| Formula | Space group | Case | Method | Result |
|---|---|---|---|---|
| FeCuN | P4/nmm | under 8 GPa pressure | LDA | magnetic moment per atom 0.7 μB/atom |
| ordered Zr₀.₂₅Ti₀.₇₅F₂ | R3m | - | HSE06+D3 | volume 12 Å^3/atom |
| Pb5C4Ge | I-4 | - | HSE06 | ΔEf 1.3 eV per atom |
| ordered Al₀.₂₅In₀.₇₅N | P4̄3m | - | HSE06 | ΔEf -0.3 eV per atom |